Calculated properties

rhombohedral AlCuTe2 (R-3m) by PET-MAD-S 1.6 (machine-learned potential) -> C44 13.12 GPa